First-principles data

Calculations on the step running along the [1-11] direction on the (110) facet of W (Im-3m, No. 229) (no reconstruction, monolayer-high) with RPBE on rescaled PBEsol geometries (remark: not checked against measurements; not resolved from the numerical error) yield a step-step repulsion strength A (energy per length A/w² at step spacing w) of 8 meV Å.